Calculated properties

According to r2SCAN+U, KMnSbO4 [P4/nmm] has a largest atomic moment of 4.14 μB, a magnetisation of 0.00 T and a lead of parallel spins over the best other order of -104 meV per magnetic atom.